Calculated properties

At the harmonic transition-state theory on rev-vdW-DF2 level, the reaction MoCpCl* → Mo(Cp)* + Cl* on Mo(110) (remark: this method missed its lab check on barriers) shows a log10(k1/s⁻¹), forward step, T = 200 °C of 8.8, a log10(k1/s⁻¹), forward step, T = 300 °C of 9.6, a log10(k1/s⁻¹), forward step, T = 400 °C of 10.1 and a log10 of the backward rate constant in site⁻¹ s⁻¹ at 300 °C and unit coverages of 10.2.

At the harmonic transition-state theory on r2SCAN+rVV10//rev-vdW-DF2 level, the reaction cyclo[C(CH(CH3)2)CH2CH2C(CH3)CHCH]* → cyclo[C(CH(CH3)2)CHCH2C(CH3)CHCH]* + H* on Ru(10-11) (remark: the same calculation in rev-vdW-DF2 missed its lab check on barriers) shows a log10(k1/s⁻¹), forward step, T = 200 °C of 13.0, a log10(k1/s⁻¹), forward step, T = 300 °C of 13.1, a log10(k1/s⁻¹), forward step, T = 400 °C of 13.1, a log10 of the backward rate constant in site⁻¹ s⁻¹ at 300 °C and unit coverages of 6.0 and a log10 of the reactive sticking probability at 300 °C of 0.0.

At the harmonic transition-state theory on rev-vdW-DF2 level, the elementary step CH3NH2* + * → CH2NH2* + H* on Ir(111) (remark: this method missed its lab check on barriers) shows a log10(k1/s⁻¹), forward step, T = 200 °C of 4.4, a log10(k1/s⁻¹), forward step, T = 300 °C of 5.8, a log10(k1/s⁻¹), forward step, T = 400 °C of 6.8, a log10 of the backward rate constant in site⁻¹ s⁻¹ at 300 °C and unit coverages of 4.0 and a log10 of the reactive sticking probability at 300 °C of 0.0.

At the harmonic transition-state theory on RPBE//rev-vdW-DF2 level, the loss of one H atom from adsorbed Rh(CH2CHCH2)3 to the Rh(111) surface, leaving Rh(CH2CHCH2)2(CH2CHCH)* and H*, at a NH precoverage of 5.7 per nm² (1.57 nm² cell) (remark: the barrier may be too low, as DFT didn't follow the whole path; DFT didn't follow the whole path; may be too fast, as any rise to the separated fragments isn't counted; the reactant is unbound in this method, so this means little) shows a log10(k1/s⁻¹), forward step, T = 200 °C of -8.7, a log10(k1/s⁻¹), forward step, T = 300 °C of -5.1 and a log10(k1/s⁻¹), forward step, T = 400 °C of -2.5.

At the harmonic transition-state theory on rev-vdW-DF2 level, the decomposition of surface-bound SiF2N(CH3)2 to surface-bound N(CH3)2 and SiF2 on silicon-terminated tetragonal MoSi2(112) (remark: this method missed its lab check on barriers) shows a log10(k1/s⁻¹), forward step, T = 200 °C of 5.8, a log10(k1/s⁻¹), forward step, T = 300 °C of 7.1, a log10(k1/s⁻¹), forward step, T = 400 °C of 8.0 and a log10 of the backward rate constant in site⁻¹ s⁻¹ at 300 °C and unit coverages of 9.5.

At the harmonic transition-state theory on RPBE//rev-vdW-DF2 level, dissociation of adsorbed SiClI3 into SiClI2* and I* on Si-terminated NbSi2(10-12) (remark: the surface itself rearranges; the reactant is unbound in this method, so this means little) shows a log10(k1/s⁻¹), forward step, T = 200 °C of 11.0, a log10(k1/s⁻¹), forward step, T = 300 °C of 11.3 and a log10(k1/s⁻¹), forward step, T = 400 °C of 11.5.